Computed values

compound; case; theory; remark; energy of the broken-symmetry quartet relative to the doublet [kJ/mol]
gaseous Co(tBu-dad)2; tBu-dad: 1,4-di-tert-butyl-1,4-diazabutadiene; ωB97M-V//PBE0-D3(BJ); spin-contaminated; 27.9